Calculated properties

one monolayer of Si2STe in the SnS structure type, oriented with Si,S above and Si,Te below, initialized with a polar distortion and relaxed by DFT-r2SCAN (remark: not checked against measurements; another form is lower than the polar one) => calculated VBM–CBM gap 1.3 eV
Mo3Al [Pm-3n], Zn migration by the vacancy mechanism, on Mo's site, paired with a vacancy of Mo by PBEsol on r²SCAN geometries (remark: the same calculation in r2SCAN missed its lab check; an upper bound) => diffusion activation energy at constant vacancy concentration 2.54 eV
a Ti vacancy in a stack of monoclinic HfO2(010) between TiN(001) electrodes with 7.5 more O per nm², in the electrode's outer plane at interface 1, at a site bonded to 5 N + 1 O, 9.4×10¹³ per cm² by DFT-HSE06 (remark: one site in one model; includes another atom's leaving its site; includes a wider rearrangement of the stack; another form of the defect shifts it differently; only its sign was checked against measurements) => electron barrier shift (positive for an increase in effective work function) -0.15 eV
amorphous Ga-Zn mixed oxide with a molar Ga-to-Zn ratio of 5:1, O atom (bonded to 3 Ga; 3.63 Å from the defect) at interstitial H (charge +1; as a hydroxyl; nearest metals Ga at 2.3 Å, Ga at 2.4 Å, Ga at 2.7 Å, Ga at 2.9 Å and Ga at 3.0 Å) by HSE06 on r²SCAN geometries (remark: such values missed their lab check; a learned potential made the glass) => ¹⁷O quadrupolar coupling constant C_Q 6.81 MHz
surface reaction Al(CH3)3(ads) → Al(CH3)2(ads) + CH3(ads) on N(CH3)2-covered Mo(110) (4.5 N(CH3)2 per nm²), A = 1.12 nm² by harmonic transition-state theory on optB88-vdW//rev-vdW-DF2 (remark: the same calculation in rev-vdW-DF2 missed its lab check on clean surfaces' barriers; the layer rearranges into a higher form than its reference, and a lower one may exist; the barrier may be far too high, as the top wasn't joined to the reactant; no saddle, as the path falls straight to the products; may be too fast, as any rise to the separated fragments isn't counted) => log₁₀ of the forward rate constant kf (s⁻¹) at 200 °C -7.5, log₁₀ of the forward rate constant kf (s⁻¹) at 300 °C -4.7, log₁₀ of the forward rate constant kf (s⁻¹) at 400 °C -2.7, log10 of the reactive sticking probability at 300 °C, assuming no blocking by the layer -16.2
a-InGaZnO (In:Ga:Zn = 5:1:3), In atom (with a share of the trapped electrons; neighbours O at 2.11, 2.34, 2.43 and 2.64 Å; nearest metal In at 2.97 Å; 1.62 Å from the defect) at an O vacancy holding one H (charge -1; as H on metal; the missing O was bonded to 3 In and 1 Zn; nearest metals In at 1.6 Å, In at 2.0 Å, Zn at 2.1 Å, In at 2.7 Å and In at 3.4 Å) by DFT-r2SCAN (remark: such values missed their lab check, which had only other elements; a learned potential made the glass; it may ionize in a larger cell; metals trap two of the electrons, and in HSE06 such forms are almost never as stable as charge +1) => C_Q (e²qQ/h) of ¹¹⁵In -348 MHz, EFG tensor asymmetry 0.51
Si(100)-(2×1), with one H on each dimer atom, etch step (*Si)2(*SiH)Si(NH2) + HCl(g) → (*Si)2SiCl(NH2) + *SiH2 (HCl breaking the Si-Si dimer bond), 1.18 nm² cell by transition-state theory on rev-vdW-DF2//r²SCAN+rVV10 (remark: r2SCAN+rVV10 missed its lab check on barriers; a higher saddle may lie on the way) => log₁₀[r(1 Torr, 25 °C)/s⁻¹] for reaction from the gas phase (r per free site) -8.3, log₁₀[r(1 Torr, 250 °C)/s⁻¹] for reaction from the gas phase (r per free site) -3.7, log₁₀[r(1 Torr, 600 °C)/s⁻¹] for reaction from the gas phase (r per free site) -1.0
amorphous Ga-Zn mixed oxide with a molar Ga-to-Zn ratio of 1:2, O atom (neighbours Ga at 1.83 Å (which has 4 O), Zn at 1.91 Å (4 O), Zn at 1.91 Å (4 O)), lower-energy rearrangement of defect-free quenched sample 7, with a broadening of 1 eV, photon energies calibrated to the peak measured for ZnO by r²SCAN with a full core hole (remark: such values missed their lab check; a learned potential made the glass) => photon energy at which the O K-edge absorption cross section first reaches 0.25 Mb 532.25 eV, O K-edge XAS intensity-weighted average energy (IWAE, 528–548 eV) 538.82 eV, O K-edge NEXAFS peak position (1st of 5) 533.9 eV, O K-edge photoabsorption peak location (no. 2 of 5) 535.3 eV, O K-edge photoabsorption peak location (no. 3 of 5) 536.7 eV, O K-edge NEXAFS peak position (4th of 5) 539.6 eV